zinc-blende GaP (F-43m), vacancy of P next to interstitial H, charge 0, C2v symmetry | RPBE at r2SCAN's lattice (remark: the cell may be too small; may depend on the cell's size and k-points) | average H–Ga bond length over 2 bonds to the defect H: 1.833 Å